Computed values

## Ca-Au compound Ca2Au (space group Cmce)
GGA-PBEsol results
remark: without LO-TO splitting
ω_max(Γ): 178 cm^-1

## MgZnSi2Sb3P (space group P1), -1.6% uniaxial strain along [001]
r2SCAN meta-GGA results
lowest zone-centre optic mode frequency (negative when imaginary): 61.91 cm^-1

## yttrium cobalt carbide YCoC2 (space group Amm2)
HSE06 hybrid DFT results
remark: doubtful: it includes the strain energy of another functional's geometry
formation energy per atom: -0.3 eV/atom

## chalcopyrite BeSiAs2 (space group I-42d)
evGW0@r2SCAN results
calculated band gap Eg: 1.7 eV